tetragonal WMn2Si (space group No. 123), neutral point defect Mn_Si, 32-atom cell, from the pure elements by PBEsol -> ΔEf 1.00 eV
monoclinic Rb2KAg3C6 (space group No. 12) by MACE-MPA-0 (machine-learned potential) -> atomic volume 26.4 Å^3/atom
U2RhC2 (space group I4/mmm), (001) surface, 6.2 Å film by PBEsol+SOC -> density of states within about 0.2 eV of the Fermi energy 2.217 states/eV per atom, maximum atom-resolved spin moment 1.001 μ_B, magnitude of the largest atomic orbital magnetic moment 1.179 μ_B
CaMnIrGe2 (space group I-4m2) by PBEsol -> ΔEf -0.53 eV atom⁻¹
tetragonal Mn2FeGeN (space group No. 140) by PET-OMat-S (machine-learned potential) -> C44 71.00 GPa, νH 0.230, vL (polycrystal) 5.224 km/s, speed of sound (shear waves, polycrystal) 3.095 km/s, Debye temperature ΘD from the average sound velocity 461.6 K
rhombohedral Ca2LaAl9 (space group No. 166), point defect Ba_La, 1 in 4 by HSEsol -> density of states within about 0.4 eV of the Fermi energy 0.371 states/eV per atom
Hf6Zr2C3N5 (space group Cm), neutral N vacancy (site 1 of 5), 48-atom cell, from the pure elements by MACE-MPA-0 (machine-learned potential) -> ΔEf 3.18 eV
monoclinic ordered Hf0.6Zr0.4S0.8Se1.2 (space group No. 8), isolated sheet, 2 layers by LDA -> electron affinity χ 5.50 eV
orthorhombic SrCa2Te3 (space group No. 71), (010) face, 6.4 Å film by r2SCAN+D3(BJ)-ATM -> surface energy σ 0.41 J/m2
tetragonal Cr4Al (space group No. 87) by PBEsol -> C33 423.2 GPa, C44 124.6 GPa, νH 0.271, vL (polycrystal) 7.785 km/s, speed of sound (shear waves, polycrystal) 4.361 km/s, Debye temperature ΘD from the average sound velocity 637.4 K
Sr2AlBiO6 (space group P21/c), Ge substituting for Al, 1 in 4 by r²SCAN -> lattice parameter a 5.667 Å, cell length b 5.641 Å, lattice parameter c 9.770 Å, average bond length at the dopant site (6 nearest neighbors) 1.910 Å, relative change in mean atomic volume 1.651 %
PdAl (space group P213) by rMS-RPBEl -> density of states within about 0.4 eV of the Fermi energy 0.268 states/eV per atom
orthorhombic perovskite scandium aluminate, point defect Ag_Al, 1 in 8 by HSE06 -> lattice parameter a 5.259 Å, cell length b 7.318 Å, lattice parameter c 4.956 Å, average bond length at the dopant site (6 nearest neighbors) 2.082 Å, relative change in mean atomic volume 3.116 %
tetragonal Pd2Si (palladium silicide) (space group No. 129), (100) face, 3.7 Å film by PBEsol -> density of states within about 0.2 eV of the Fermi energy 0.357 states/eV per atom
Sc3PtAu2In3 (space group P31m), Mg substituting for In, 1 in 9 by HSE06 -> ΔE_sub 0.46 eV
scheelite-type strontium molybdate (space group No. 88), point defect Zn_Mo, 1 in 8 by HSE06 -> calculated energy gap between occupied and unoccupied states 3.089 eV, total spin magnetic moment of the cell 4 μ_B, maximum atom-resolved spin moment 0.836 μ_B
tetragonal La5GaTe8 (space group No. 82), point defect Y_La (site 2 of 2), 1 in 10 by r²SCAN -> lattice parameter a 9.694 Å, lattice parameter c 9.695 Å, average bond length at the dopant site (8 nearest neighbors) 3.301 Å, relative change in mean atomic volume -0.868 %
orthorhombic Sc2BiSbO8 (space group No. 65) by MS1 (remark: doubtful: it includes the strain energy of another functional's geometry) -> ΔEf -2.25 eV atom⁻¹
tetragonal TaRh2Al (space group No. 123), (110) face, 4.1 Å film by HSE06 (remark: doubtful: it includes the strain energy of another functional's geometry) -> surface energy σ 2.52 J/m2
orthorhombic ordered Sn0.4Ge0.2Si0.4 (space group No. 44), point defect In_Si (site 4 of 4), 12.5% In by PBEsol -> density of states within about 0.4 eV of the Fermi energy 0.147 states/eV per atom
V3TeSe5 (space group Cm) by rev-vdW-DF2 -> density of states within about 0.4 eV of the Fermi energy 0.580 states/eV per atom, enthalpy of mixing ΔH_mix from the C2/m end members VTe2 and VSe2 -20.59 meV/atom
L21 TiCu2Al, point defect Ta_Cu, 1 in 16 by PET-MAD-S 1.6 (machine-learned potential) -> ΔE_sub 1.28 eV
tetragonal SrS3 (strontium trisulfide) (space group No. 113), (100) face, 6.7 Å film by HSE06 -> calculated band-gap energy 2.55 eV
β-germanium nitride (space group No. 176), point defect Li_Ge, 1 in 18 by HSE06 -> calculated widest gap in the density of states around EF 1.518 eV, calculated energy gap between occupied and unoccupied states 1.108 eV, total spin magnetic moment of the cell 3 μ_B, maximum atom-resolved spin moment 0.651 μ_B